{"formula": "BaSrZrNbO₆", "sg": "No. 216", "case": "neutral Zr vacancy (VZr), Zr-rich growth conditions", "xc": "r²SCAN", "defect formation enthalpy ΔHf [eV]": 2.92}
{"formula": "Mg₂Cd₃TeSe₄", "sg": "No. 119", "case": "neutral Te vacancy (VTe), Te-rich growth conditions", "xc": "r2SCAN+rVV10", "defect formation enthalpy ΔHf [eV]": 3.67}
{"formula": "calcite-type InBO3", "sg": "R-3c", "case": "neutral O vacancy, O-rich", "xc": "r2SCANh", "defect formation enthalpy ΔHf [eV]": 6.01}
{"formula": "CdSc2Se4", "sg": "Fd-3m", "case": "neutral Se vacancy, Se-rich", "xc": "r2SCAN+rVV10", "defect formation enthalpy ΔHf [eV]": 3.07}
{"formula": "Pb7SnTe8", "sg": "P-1", "case": "neutral Pb vacancy, Pb-rich", "xc": "r2SCAN+rVV10", "defect formation enthalpy ΔHf [eV]": 1.48}
{"formula": "Mn₅FeCr₆N₁₂", "sg": "No. 65", "case": "neutral N vacancy (VN), N-rich growth conditions", "xc": "r²SCAN", "defect formation enthalpy ΔHf [eV]": 1.27}
{"formula": "neodymium oxide", "sg": "No. 206", "case": "neutral Nd vacancy (VNd), Nd-rich growth conditions", "xc": "r²SCAN", "defect formation enthalpy ΔHf [eV]": 12.97}
{"formula": "SrLaCuTe3", "sg": "Pnma", "case": "neutral Te vacancy, Te-rich", "xc": "r²SCAN", "defect formation enthalpy ΔHf [eV]": 3.44}
{"formula": "Rb₂Ta₂MoTeO₁₂", "sg": "No. 5", "case": "neutral O vacancy (VO), O-rich growth conditions", "xc": "HSE06", "defect formation enthalpy ΔHf [eV]": 2.36}
{"formula": "CsY₂CuTe₂Se₂", "sg": "No. 156", "case": "neutral Te vacancy (VTe), Te-rich growth conditions", "xc": "r2SCAN+rVV10", "defect formation enthalpy ΔHf [eV]": 3.68}
{"formula": "GeSi₄", "sg": "No. 88", "case": "neutral Si vacancy (VSi), Si-rich growth conditions", "xc": "r²SCAN", "defect formation enthalpy ΔHf [eV]": 3.89}
{"formula": "BiAsTe₃", "sg": "No. 43", "case": "neutral Bi vacancy (VBi), Bi-rich growth conditions", "xc": "r2SCAN+rVV10", "defect formation enthalpy ΔHf [eV]": 2.20}